{"formula": "Mg8Cu2In", "sg": "C2/m", "xc": "r2SCAN meta-GGA", "plasma frequency [eV]": 5.81, "root mean square (RMS) electron velocity on the Fermi surface [×10⁵ m/s]": 8.38, "λ × ρ_0 [×10⁻¹⁶ Ω m²]": 13.0, "lowest plasma frequency ω_p [eV]": 5.37, "max. plasma freq. [eV]": 6.02, "ρλ product along the best axis [×10⁻¹⁶ Ω m²]": 12.0}
{"formula": "La2Sc2CBi2", "sg": "I4/mmm", "xc": "r²SCAN+rVV10", "plasma frequency [eV]": 2.52, "root mean square (RMS) electron velocity on the Fermi surface [×10⁵ m/s]": 3.19, "λ × ρ_0 [×10⁻¹⁶ Ω m²]": 27.5, "lowest plasma frequency ω_p [eV]": 2.27, "max. plasma freq. [eV]": 2.63, "ρλ product along the best axis [×10⁻¹⁶ Ω m²]": 26.5}